Simulation summary

| compound | symmetry | case | theory | result |
|---|---|---|---|---|
| MgYAuCu | F-43m | - | mBEEF | electronic DOS in a window of about ±0.2 eV centered on the Fermi energy 0.589 states/eV per atom; average Fermi velocity 6.188 10⁵ m/s |
| NiFe3 | R-3m | (0001) face, film thickness 5.7 Å | PBEsol+SOC | electronic DOS in a window of about ±0.2 eV centered on the Fermi energy 1.124 states/eV per atom; highest spin magnetic moment among all atomic sites 2.951 Bohr magnetons; maximum absolute m_orb over all atomic sites 0.073 Bohr magnetons |
| AlAg3 | R-3m | (11-20) face, film thickness 4.3 Å | r²SCAN | electronic DOS in a window of about ±0.2 eV centered on the Fermi energy 0.433 states/eV per atom |
| SnInSr2 | P21/m | - | PBEsol | electronic DOS in a window of about ±0.2 eV centered on the Fermi energy 0.582 states/eV per atom; Hill shear modulus 21.98 GPa; aggregate Young's modulus Y (VRH) 54.07 GPa; Poisson's ratio from the Hill-averaged bulk and shear moduli 0.230; longitudinal sound velocity vl (polycrystalline) 3.559 km s⁻¹; transverse acoustic velocity vT in polycrystalline form 2.108 km s⁻¹ |
| AlNi8 | I4/mmm | - | LDA | electronic DOS in a window of about ±0.2 eV centered on the Fermi energy 1.583 states/eV per atom; spin polarization around the Fermi energy -38.44 %; highest spin magnetic moment among all atomic sites 0.290 Bohr magnetons |
| InSc2S | - | thin film exposing the (11-20) face, approximately 9 Å thick, indexed in the unit cell of the ordered structure | r²SCAN | electronic DOS in a window of about ±0.2 eV centered on the Fermi energy 0.690 states/eV per atom |
| CuAgW | - | thin film exposing the (100) face, about 11 Å thick, with ruthenium in place of the outermost silver | BEEF-vdW | electronic DOS in a window of about ±0.2 eV centered on the Fermi energy 0.680 states/eV per atom |
| PdMo2Hf3 | Cmmm | (010) face, film thickness 20.6 Å | LDA (VWN) | electronic DOS in a window of about ±0.2 eV centered on the Fermi energy 1.034 states/eV per atom |
| FeBaP | P4/nmm | (100) face, film thickness 17.1 Å | HSE06 | electronic DOS in a window of about ±0.2 eV centered on the Fermi energy 0.522 states/eV per atom |
| Al4CuPdY2 | Amm2 | (010) face, film thickness 10.6 Å | PBEsol | electronic DOS in a window of about ±0.2 eV centered on the Fermi energy 0.495 states/eV per atom |
| Al5W2 | P4/mbm | (100) face, film thickness 18.2 Å | optB86b-vdW | electronic DOS in a window of about ±0.2 eV centered on the Fermi energy 0.493 states/eV per atom |
| Al2PdPtLa | P4/nmm | - | r2SCAN+SOC | electronic DOS in a window of about ±0.2 eV centered on the Fermi energy 0.660 states/eV per atom |